Computed values

Task: estimate the DFT-r2SCAN result for ScHfVSiO8 [I-4m2].
Answer: formation energy -3.27 eV/atom

Task: estimate the DFT-r2SCAN result for MgPd2Sn [Fm-3m].
Answer: formation energy -0.67 eV/atom

Task: estimate the HSEsol result for Al2GeO5 [C2/c].
Answer: formation energy -2.71 eV/atom

Task: estimate the DFT-r2SCAN result for K2BaIrO4 [I-4m2].
Answer: formation energy -1.74 eV/atom

Q: What does r2SCAN+U give for Cu3Nb7O19 [P21]?
A: The formation energy is -2.60 eV/atom.

Q: What does DFT-r2SCAN give for RhZnP [Pnma]?
A: The formation energy is -0.43 eV/atom.

Q: What does r2SCAN+rVV10 give for SbAsTe3 [R3c] (ISPIN = 1)?
A: The formation energy is -0.04 eV/atom.

Task: estimate the r2SCAN+rVV10 result for K2Sc6Te9 [P-62m].
Answer: formation energy -1.44 eV/atom

Task: estimate the DFT-PBEsol result for Ba5Zn3 [I4/mcm].
Answer: formation energy -0.08 eV/atom

Q: What does DFT-r2SCAN give for BaLa2W6Si6C3 [P4/mmm]?
A: The formation energy is -0.33 eV/atom.

Q: What does r2SCAN+rVV10 give for Ba4CaSiOTe2 [I4/mcm]?
A: The formation energy is -1.64 eV/atom.

Q: What does DFT-r2SCAN give for LiAgCu2I4 [I-42m]?
A: The formation energy is -0.51 eV/atom.

Task: estimate the r2SCAN+U+rVV10 result for CuTcO4 [P3121].
Answer: formation energy -1.29 eV/atom

Q: What does DFT-HSE06 give for hexagonal InGaO3 [P63/mmc]?
A: The formation energy is -1.79 eV/atom.

Q: What does DFT-r2SCAN give for Na2CuP [Pnma]?
A: The formation energy is -0.41 eV/atom.

Task: estimate the r2SCAN+U+rVV10 result for CuAlO(AsO4) [P21/m].
Answer: formation energy -1.84 eV/atom

Q: What does DFT-r2SCAN give for Li2SiB12C [Ima2]?
A: The formation energy is -0.18 eV/atom.

Q: What does r2SCAN+rVV10 give for AlTeF7 [C2/m]?
A: The formation energy is -2.97 eV/atom.

Q: What does DFT-r2SCAN give for Y4Rh3 [I-43d]?
A: The formation energy is -0.75 eV/atom.

Q: What does HSEsol give for Ca36N11Te18F [C2]?
A: The formation energy is -1.51 eV/atom.

Q: What does r2SCAN+rVV10 give for Y4O4NI [P-3m1]?
A: The formation energy is -3.15 eV/atom.

Task: estimate the r2SCAN+U result for MoP2O6 [C2/c].
Answer: formation energy -2.15 eV/atom

Task: estimate the DFT-r2SCAN result for MgZn7O8 [Cm].
Answer: formation energy -1.79 eV/atom

Task: estimate the DFT-r2SCAN result for SrMg9Pd3 [C2/m].
Answer: formation energy -0.36 eV/atom